DFT results

amorphous InGaZnO4 of low density (4.75 g/cm³), Zn atom (bonded to 3 O at 1.80 to 2.14 Å), defect-free, quenched sample 7 | LAK on r2SCAN geometries (remark: such values missed their lab check; a learned potential made the glass) | quadrupole coupling C_Q of ⁶⁷Zn: -50.9 MHz